Simulation summary

PET-OMAD-S+D3(BJ) (machine-learned potential) run on CsRb₂Au₃P₂ (R3̄m) finished: lowest q = 0 optical phonon frequency ν_opt (minus sign if imaginary) = 52.04 cm⁻¹
DFT-HSE06 run on KHBr2 (R-3m), -2.4% uniaxial strain along [1-100] finished: lowest q = 0 optical phonon frequency ν_opt (minus sign if imaginary) = 51.15 cm⁻¹
DFT (LDA) run on ZrPtIn (F-43m) finished: lowest q = 0 optical phonon frequency ν_opt (minus sign if imaginary) = 147.8 cm⁻¹
PET-MAD-S 1.6+D3(BJ) (machine-learned potential) run on CuAu-ordered CuAlSe₂, -1.6% [110] uniaxial strain finished: lowest q = 0 optical phonon frequency ν_opt (minus sign if imaginary) = 70.37 cm⁻¹
rVV10 run on NiO₂ (P6₃mc), (0001)-plane biaxial strain: +1.5% (remark: doubtful: it relaxed to a cell whose proportions differ from the given one's by over 8%) finished: lowest q = 0 optical phonon frequency ν_opt (minus sign if imaginary) = 37.77 cm⁻¹
DFT-PBEsol run on CdMgSe2 (P4/mmm) finished: lowest q = 0 optical phonon frequency ν_opt (minus sign if imaginary) = 48.99 cm⁻¹
MACE-MPA-0 (machine-learned potential) run on Pd₂Sn₃ (P3̄m1) finished: lowest q = 0 optical phonon frequency ν_opt (minus sign if imaginary) = 48.37 cm⁻¹
DFT-HSE06 run on Mg3AlN3 (P4/mmm) finished: lowest q = 0 optical phonon frequency ν_opt (minus sign if imaginary) = 135.2 cm⁻¹
SevenNet-l3i5 (machine-learned potential) run on CaPdAlSi2 (I-4m2), +3.6% biaxial strain in the (100) plane, other dimensions held finished: lowest q = 0 optical phonon frequency ν_opt (minus sign if imaginary) = -54.76 cm⁻¹
PET-OMAD-S (machine-learned potential) run on TaNb2HfN4 (Pmm2) finished: lowest q = 0 optical phonon frequency ν_opt (minus sign if imaginary) = 139.4 cm⁻¹
PET-MAD-S 1.6 (machine-learned potential) run on CV₂ (P3̄m1) finished: lowest q = 0 optical phonon frequency ν_opt (minus sign if imaginary) = 224.3 cm⁻¹
HISS run on WRh (Pmma) (remark: doubtful: differences from other cells or methods may come from unequal k-meshes, smearings or other settings) finished: lowest q = 0 optical phonon frequency ν_opt (minus sign if imaginary) = -55.74 cm⁻¹
DFT-PBEsol run on CsRbOsO₂F₄ (Cm), (001)-plane biaxial strain: +3% finished: lowest q = 0 optical phonon frequency ν_opt (minus sign if imaginary) = 41.93 cm⁻¹
DFT-r2SCAN run on Ca₂ThS₄ (Cmmm), -3% [001] uniaxial strain finished: lowest q = 0 optical phonon frequency ν_opt (minus sign if imaginary) = 62.60 cm⁻¹, average high-frequency dielectric constant = 4.532, direction-averaged n(0) = 2.129
DFT-PBEsol run on C49 ZrSi₂, (001)-plane biaxial strain: -3% finished: lowest q = 0 optical phonon frequency ν_opt (minus sign if imaginary) = 162.8 cm⁻¹
DFT-r2SCAN run on Ga₇P₄As₃ (R3m) finished: lowest q = 0 optical phonon frequency ν_opt (minus sign if imaginary) = 41.20 cm⁻¹, average high-frequency dielectric constant = 10.19, direction-averaged n(0) = 3.193